Simulation summary

Calculations on the yttrium vanadium iodide YVI₆ (space group No. 146) with r2SCAN+rVV10 yield an atomic volume of 38.4 Å³/atom.

With r2SCAN+D4, we obtain for AuSbF₈ (space group No. 2) a formation energy of -1.88 eV per atom.

Calculations on the titanium iron silicide Ti₃Fe₁₀Si₇ (space group No. 139) with PBE yield a net spin moment of 0.00 μ_B/atom.

With r2SCAN+rVV10, we obtain for NaNiMnO4 (space group P-1) a ρ_calc of 4.33 g cm⁻³, an E_compound − E_competing phases of -8 meV/atom and an atomization energy per atom of 4.75 eV per atom.

With r²SCAN, we obtain for NaScSe2 (space group P-3m1) a calculated band gap of 1.62 eV.

With r2SCAN+rVV10, we obtain for the thallium yttrium zirconium sulfide TlYZr₃S₈ (space group No. 166) an atomic volume of 28.5 Å³/atom.

With r2SCAN+rVV10, we obtain for AlSrSiH (space group No. 156) a ρ_calc of 3.15 g cm⁻³, an E_compound − E_competing phases of -57 meV/atom and an atomization energy per atom of 3.75 eV per atom.

With r²SCAN, we obtain for the barium copper indium fluoride BaCuInF₇ (space group No. 15) a ρ_calc of 5.23 g cm⁻³, an E_compound − E_competing phases of 9 meV/atom and an atomization energy per atom of 4.41 eV per atom.